First-principles data

Calculations on Hg substituting for Ga (site 3 of 3) in InGa5Sb6 (P-4m2) (1 in 10) with r²SCAN+SOC (remark: doubtful: it includes the strain energy of another functional's geometry) yield a substitution energy of 0.84 eV.

Calculations on Pt<sub>4</sub>WMoSi<sub>6</sub> (Pm) with LDA (remark: doubtful: it includes the strain energy of another functional's geometry) yield an energy of mixing from MoPt2Si3 and WPt2Si3 in the Pmc21 structure of -0.441 meV/atom.

With PBEsol, we obtain for substitutional Mn on the Cu site in CuAu I (1 of 16 replaced) (remark: doubtful) a substitution energy of 0.26 eV.

Calculations on an isolated sheet of TiNb<sub>2</sub>Se<sub>6</sub> (C2/m) (1L nanosheet) with r²SCAN+D3(BJ) yield a density of states within about 0.2 eV of the Fermi level of 0.586 states/eV per atom.

Calculations on a neutral vacant Ti site (site 2 of 3) in Ti<sub>5</sub>ZrC<sub>6</sub> (P-3m1) (48-atom supercell, elemental reference states) with PBEsol (remark: doubtful: the cell's symmetry or starting geometry may have kept it from a lower structure) yield a formation energy of 9.50 eV.

With SevenNet-0 (machine-learned potential), we obtain for the (10-11) surface of Mg6Pt2Ag (P-3m1) (10.8 Å film) a surface energy of 0.64 J/m2.

With HSE06, we obtain for a neutral S vacancy (site 6 of 6) in Mg3Cd5S6Se2 (Cm) (32-atom cell, from the pure elements) (remark: doubtful: it includes the strain energy of another functional's geometry) a formation energy of 3.63 eV.

With HSE06+D3, we obtain for a sheet of HfPtS3Se (Pm) (2 layers) a calculated band gap of 1.37 eV.

Calculations on Pt<sub>8</sub>Cr<sub>2</sub>V (Immm) with vdW-DF2 yield a density of states within about 0.4 eV of the Fermi level of 0.835 states/eV per atom, a spin polarisation near the Fermi level of 23.37 % and a largest spin moment on one atom of 2.402 μB.

Calculations on an AlB<sub>2</sub>(11-20) slab (P6/mmm) (7.5 Å thick film) with r2SCAN yield a density of states within about 0.2 eV of the Fermi level of 0.177 states/eV per atom.

With r²SCAN+rVV10, we obtain for a neutral vacant Ni site (site 2 of 3) in Ni<sub>3</sub>PdSe<sub>6</sub> (R3) (supercell of 30 atoms) a density of states within about 0.4 eV of the Fermi level of 0.561 states/eV per atom.

With r²SCAN+D3(BJ), we obtain for Ge2TeSSe2 (P21) an electron effective mass of 0.52 m_e.

With vdW-DF3-opt2, we obtain for CaMgSn2O6 (R3) a calculated band gap of 2.54 eV.

With PBEsol, we obtain for substitutional As on the Sb site in double perovskite ScCa<sub>2</sub>SbO<sub>6</sub> (1 of 4 replaced) a substitution energy of 0.75 eV.

With PET-OMat-S (machine-learned potential), we obtain for a neutral vacant Sb site in half-Heusler MnNiSb (24-atom supercell, elemental reference states) a formation energy of 3.69 eV.

Calculations on a neutral vacant Ti site in TiSi<sub>4</sub>C<sub>5</sub> (I-4) (40-atom supercell, elemental reference states) with PBEsol (remark: doubtful) yield a formation energy of 7.15 eV.